CaScPt2Ga2 [P-3m1, No. 164] | PET-MAD-S 1.6 (machine-learned potential) | shear modulus (Hill average): 31.18 GPa | Young's modulus (Hill average): 82.87 GPa | elastic constant C11: 177.6 GPa | elastic constant C12: 99.57 GPa | elastic constant C13: 49.45 GPa | elastic constant C33: 75.36 GPa